Calculated properties

α-AlF3(01-12) at the hexacoordinated surface site, reaction Al* + 3 F* + PMe3(g) → Al vacancy + AlF3(PMe3)(g) at a top Al atom (originally bonded to 6 F), 1.92 nm² cell
functional: rev-vdW-DF2//r2SCAN+rVV10
remark: not checked against measurements
energy change of the overall reaction per etched atom: 3.31 eV

HfF4(-111), reaction Hf* + 4 F* + 4 Al(CH3)3(g) → Hf vacancy + Hf(CH3)4(g) + 4 AlF(CH3)2(g) at a top Hf atom (originally bonded to 6 F), 1.78 nm² cell
functional: rev-vdW-DF2//r2SCAN+rVV10
remark: r2SCAN+rVV10 missed its lab check on which materials etch
energy change of the overall reaction per etched atom: 3.56 eV